Simulation summary

Formula; Symmetry; System; Theory; Remark; Result
HfMnAu4; #12; [010]–[100] shear strain: +3%; r2SCAN+rVV10; -; net magnetic moment 0.7 μB per atom
LiTiRhPb; #216; -; PBEsol; -; "shear modulus (Hill average) 48.29 GPa; Young's modulus (Hill average) 128.8 GPa; elastic constant C11 169.9 GPa; elastic constant C12 108.5 GPa; elastic constant C44 65.49 GPa"
GeSi2C2Sn; #156; -; r2SCAN+SOC; -; theoretical band gap 0.0 eV
RhIn2; #140; -; PBEsol; -; "density of states within about 0.4 eV of the Fermi level 0.504 states/eV per atom; shear modulus (Hill average) 42.25 GPa; Young's modulus (Hill average) 110.1 GPa; elastic constant C11 137.4 GPa; elastic constant C12 96.95 GPa; elastic constant C13 54.04 GPa"
Be3HgTe4; P-43m; -; SCAN+rVV10; -; formation energy -0.3 eV per atom
HfMoSn2S8; #12; -0.75% equibiaxial strain in (010); HSE06; -; theoretical band gap 0.0 eV
AgCd2InS4; I-42m; at 6 GPa; PBEsol; -; theoretical smallest direct gap 0.705 eV
ZrNbN2; #59; -; LDA; -; theoretical band gap 0.0 eV
KCdSbCl6; #149; (0001) biaxial strain, ε∥ = -3%, ε⊥ = 0; PBEsol; -; "energy relative to the unstrained cell 8.896 meV/atom; mean in-plane stress, positive in tension -1.662 GPa"
Hg5ZnSe2Te4; #156; -; LDA; -; formation energy -0.2 eV per atom
AgY2Sc; #123; -; MS-B86bl; -; volume 27 Å³ per atom
Sn5SSe3Te; R3m; on the lattice of Pb5SSe3Te; HSE12; -; theoretical band gap 0.4 eV
ScAlN2; #160; +1% equibiaxial strain in (0001); LDA; -; "energy relative to the unstrained cell 2.242 meV/atom; mean in-plane stress, positive in tension 3.343 GPa"
PbGeSi2O8; #71; -; r2SCAN; -; mean electron effective mass 0.27 electron masses
LiIrSSe; #160; -; vdW-DF2; -; mean electron effective mass 0.34 electron masses
Ta4NbW; #12; -1.6% equibiaxial strain in (010); PET-OMAD-S (machine-learned potential); without LO-TO splitting; highest zone-center phonon frequency 202 cm⁻¹